Formula & Symmetry & System & Functional & Remark & Effective mass of electrons [m_0] \\
\hline
monoclinic SnGeS2Se2 & P21/m, #11 & atomically thin sheet, 3 layers thick & HISS & doubtful & 0.31 \\
monoclinic Ga8AlInAs2P8 & C2, #5 & - & DFT-PBEsol & - & 0.16 \\
orthorhombic BaSrMgS2Br2 & Cmcm, #63 & - & AM05 & - & 0.53 \\
rhombohedral CaZrO3 & R-3, #148 & - & TASK & - & 1.85 \\
orthorhombic GaAl2As2Sb & Imm2, #44 & - & DFT (r2SCAN) & doubtful & 0.36 \\
monoclinic Hf3SnO8 & P2, #3 & - & OFR2 & - & 1.08 \\
orthorhombic HgZnSe2 & Pmn21, #31 & - & mTASK & - & 0.10 \\
monoclinic Pb2Mg2As2O8ClF & C2, #5 & - & hybrid DFT (HSE06) & - & 1.30 \\
triclinic MgGaAlSe2STe & P1, #1 & - & rev-vdW-DF2 & - & 0.22 \\
trigonal Sn2NiF6 & P-3, #147 & atomically thin sheet, 1 monolayer & HISS & - & 0.88 \\
monoclinic Mo2SSe2Te & Cm, #8 & - & rVV10 & - & 0.67 \\
monoclinic HfS2 & C2/m, #12 & - & GLLB-SC & doubtful & 0.59 \\
Sr2GeO4 & Fddd & - & DFT (r2SCAN) & - & 0.40 \\
hexagonal MoTe2 & P-6m2, #187 & atomically thin sheet, 4 layers thick & hybrid DFT (HSE06) & doubtful & 0.51 \\
orthorhombic S & C2221, #20 & - & HSE03 & - & 0.68 \\
monoclinic TiSnPtS6 & Cm, #8 & - & DFT (LDA) & doubtful & 1.49 \\
monoclinic K3NaCu4S4 & C2/m, #12 & - & DFT (r2SCAN) & - & 0.19 \\
monoclinic GeS2 & P21/c, #14 & - & HSE06+D3(BJ) & - & 0.71 \\
NaLi2Au3C6 & R32 & - & DFT (r2SCAN) & - & 0.28 \\
Zr2TiPtS8 & P2/m & - & GFN1-xTB (tight binding) & doubtful: the gap is so narrow that the bands may be inverted & 3.58 \\
Ca2Ti2S3O3 & Fmm2 & - & DFT-PBEsol & - & 0.39 \\
Pd2SiGeSe6 & Cm & - & mTASK & - & 0.49 \\
hexagonal SrHOBr & P63mc, #186 & - & r²SCAN+D3(BJ) & - & 0.36 \\
monoclinic In2Ga2Te3S3 & Cm, #8 & - & DFT (LDA) & doubtful: the gap is so narrow that the bands may be inverted & 0.12 \\